{"compound": "dissociative electron attachment to gas-phase SiH3(NSi2H6) forming NSi2H6⁻ and SiH3", "method": "B2GP-PLYP-D3(BJ)//ωB97X-D3(BJ)", "remark": "not checked against measurements", "0 K thermochemical limit for the reaction [eV]": 1.76}
{"compound": "gas-phase reaction TiF4 + HCl → TiClF3 + HF", "method": "ωB97X-D3(BJ)", "bond length r(Ti–F) (reactant 1, reacting bond) [Å]": 1.74, "first-reactant Mayer bond order for the Ti–F bond that undergoes reaction": 0.98, "Ti Hirshfeld charge (first reactant) [e]": 0.84, "separation between the H and Cl atoms of the second reactant's reacting bond [Å]": 1.28, "Mayer's bond order for the reacting hydrogen-chlorine bond in the second-listed reactant": 0.99}
{"compound": "gaseous Ni(EtCp)F", "system": "name: (ethylcyclopentadienyl)fluoronickel", "method": "ωB97M-V//ωB97X-D3(BJ)", "remark": "not checked against measurements; spin-contaminated", "vertical ionisation energy (VIE) [eV]": 8.49, "adiabatic ionization energy (AIE) [eV]": 8.22}
{"compound": "OH⁺ + TiF2(OH) + 2e⁻ fragmentation channel of gas-phase TiF2(OH)2 under electron impact", "method": "ωB97M-V//ωB97X-D3(BJ)", "remark": "not checked against measurements", "0 K thermochemical limit for the reaction [eV]": 17.37}
{"compound": "Ni2Ge", "space_group": "P6_3/mmc", "system": "r2SCAN lattice parameters and atomic positions", "method": "r²SCAN + Boltzmann transport with a constant mean free path", "remark": "not checked against measurements; the lattice has imaginary phonons at 295 K in one or more functionals", "transverse ordinary magnetoresistance Δρ/ρ0 (three-axis mean, B × mean free path = 100 T·nm) [%]": 0.74, "transverse ordinary magnetoresistance Δρ/ρ0 (three-axis mean, B × mean free path = 1000 T·nm) [%]": 20, "orbital contribution to the longitudinal magnetoresistance at Bλ = 100 T nm, averaged over x, y and z [%]": 0.41, "orbital contribution to the longitudinal magnetoresistance at Bλ = 1000 T nm, averaged over x, y and z [%]": 11}
{"compound": "the reaction CHCH(C)O* → CHCHO* + C* on Rh(211)", "method": "harmonic transition-state theory on r²SCAN+rVV10//rev-vdW-DF2", "remark": "the same calculation in rev-vdW-DF2 missed its lab check on barriers; the slab's lower magnetic state isn't used", "log10(kf/s⁻¹) at 200 °C": 9.1, "log10(kf/s⁻¹) at 300 °C": 9.9, "log10(kf/s⁻¹) at 400 °C": 10.4, "log10 of the site-normalized backward rate constant in s⁻¹ at unit coverages, 300 °C": 0.1}
{"compound": "the gas-phase reaction GaH2(iBu) → GaH2 + iBu", "method": "CCSD(T)//PBE0-D3(BJ)", "remark": "not checked against measurements", "bond dissociation enthalpy at 298 K [kJ mol⁻¹]": 307.6}
{"compound": "β-Si3N4", "system": "point defect As_Si, net magnetization 1 μB (q = 0), 0 μB (q = -1), metastable geometry for q = 0", "method": "r2SCAN meta-GGA", "remark": "it has rearranged away from the named sites; one charge is never the lowest (negative U); such barriers missed their lab check, and real ones can be far lower", "Eb,n (classical, CC diagram, q = 0 before capture) [eV]": 2.22, "hole capture barrier from Marcus theory (initial charge state -1) [eV]": 0.04}
{"compound": "a-Ga2O3", "system": "O atom (neighbours Ga at 1.83 Å (which has 5 O), Ga at 1.83 Å (5 O), Ga at 1.95 Å (5 O)), no defects, quench #1, broadening = 1 eV, energy calibrated to expt. ZnO peak", "method": "r²SCAN with a full core hole", "remark": "not checked against measurements; a learned potential made the glass", "O K-edge absorption intensity at the top of peak 1 of 4 (as a cross section) [Mb]": 1.23, "O K-edge XANES peak height (absolute cross section, 2nd of 4 peaks) [Mb]": 0.75, "absolute height of the 3rd of 4 oxygen K-edge absorption peaks [Mb]": 0.73, "photoabsorption cross-section σ at O K-edge peak 4 of 4 [Mb]": 0.52}
{"compound": "alpha-quartz SiO2", "system": "Cu_i-C_Si complex, charge +2, spin 1/2, about C1 symmetry, nucleus: Cu with 3 O at 1.80 to 2.14 Å and 1 Si at 2.61 Å, part of the defect and with the most spin", "method": "HSE06 hybrid DFT", "remark": "not checked against measurements", "⁶³Cu quadrupole coupling constant CQ [MHz]": 56.0, "ηQ": 0.86}
{"compound": "P42/nmc tetragonal modification of HfO2", "system": "+2% biaxial strain relative to the polar phase's (101) plane, lowest-energy orientation for this phase", "method": "r²SCAN+rVV10", "remark": "the tetragonal cell is distorted, and is tetragonal only on average", "mean Born charge of hafnium [e]": 5.21, "mean Born charge of oxygen [e]": -2.61}
{"compound": "NiSi", "space_group": "Pnma", "system": "point defect V_Ni×", "method": "PBEsol on r²SCAN geometries", "remark": "not checked against measurements", "defect formation energy with the Ni chemical potential set to bulk Ni [eV]": 2.07}
{"compound": "pristine NiAl (110) facet", "system": "C atom (bonded to 3 H and C; one of 3 alike) of intact adsorbed tBuNH2, adsorbate coverage of 1.08 per nm²", "method": "r²SCAN on r²SCAN+rVV10 geometries", "remark": "the hole is probably overscreened in this small cell", "C Bader charge (core-hole state, incl. hole charge) [e]": -1.12, "increase in the adsorbate's Bader electron population with the core hole (an overestimate of the charge transfer)": 0.31}
{"compound": "pristine Ru(0001)", "system": "reaction AlH3(NMe3) → AlH2(NMe3)* + H* (AlH3(NMe3) = trihydrido(trimethylamine)aluminium), 1.01 nm² supercell", "method": "optB88-vdW//r²SCAN+rVV10", "remark": "r2SCAN+rVV10 missed its lab check on barriers", "barrier height measured from the adsorbed state [eV]": 0.12, "transition-state level, with the zero of energy at the separated reactants [eV]": -3.77}
{"compound": "gaseous ScCp2(iPr)", "method": "PBE0-D3(BJ)", "shortest Sc-C bond length (center to ligand) [Å]": 2.221, "longest Sc–C distance from central atom to ligand [Å]": 2.491, "intrinsic atomic orbital (IAO) charge of the central Sc atom [e]": 1.24, "QTAIM charge on the central Sc [e]": 1.78}
{"compound": "amorphous InZnO_x (In/Zn = 1/3)", "system": "In atom (bonded to 5 O; 1.98 Å from the defect) at an O vacancy (charge 0; the missing O was bonded to 1 In and 3 Zn; nearest metals Zn at 1.4 Å, Zn at 1.8 Å, In at 2.0 Å, Zn at 2.5 Å and Zn at 3.1 Å)", "method": "r2SCAN meta-GGA", "remark": "such values missed their lab check, which had only other elements; a learned potential made the glass; the structure isn't a minimum in HSE06; the sign means little, as η is near 1", "¹¹⁵In quadrupolar coupling constant C_Q [MHz]": 180, "asymmetry parameter η of the electric field gradient tensor": 1}